oxygen vacancy near the GeO₂/Ge(001) interface, 0.6 Å into the amorphous GeO2 from interface 1, total charge 0, reaction: among the atoms of Ge-Ge + NH3, a step that breaks N-H and forms Ge-H by HISS (remark: one path at one site in one model; an end point may not be fully relaxed; not checked against measurements) -> energy of the final state relative to the neutral site alone and NH3 in the gas -0.44 eV